Simulation summary

crystal & space group & system & theory & remark & formation energy [eV] \\
\hline
In4GaAs5 & Cm & neutral In vacancy (site 2 of 4), 30-atom cell, from the pure elements & PBEsol & doubtful & 3.0 \\